1. potassium copper iridium hydride K2CuIrH6 (#164): DD-PBE0 computed largest gap near E_F 4.184 eV, computed E_LUMO − E_HOMO 4.184 eV